Cl-covered Si(001)-2×1 with rebonded SB steps, reaction GeH2(g) + Cl* → GeH2Cl* (insertion in a surface bond) at a surface Si atom that is rebonded to a step, 4.73 nm² surface cell by transition-state theory on HSE06-D3(BJ)//r2SCAN+rVV10 with a ωB97M-V cluster correction (remark: not checked against measurements) → lg(r/s⁻¹) per free surface site, gas → TS, 1 Torr, 400 °C -1.0, lg(r/s⁻¹) per free surface site, gas → TS, 1 Torr, 600 °C -0.3, lg(r/s⁻¹) per free surface site, gas → TS, 1 Torr, 800 °C 0.2, lg(r/s⁻¹) per free surface site, gas → TS, 1 Torr, 1000 °C 0.6, log10 of the rate constant in s⁻¹ from the adsorbed state at 400 °C 3.1, log10 of the rate constant in s⁻¹ from the adsorbed state at 600 °C 5.5